Calculated properties

Crystal, Case, Functional, Remark, Mean Mg–Ge distance over 4 neighbors of the defect Mg atom in a 64-site cell with one k-point [Å]
alpha-Ge, "Mg at a substitutional site, Td-symmetric defect with net charge -2, using measured cell parameters", RPBE, the cell may be too small, 2.474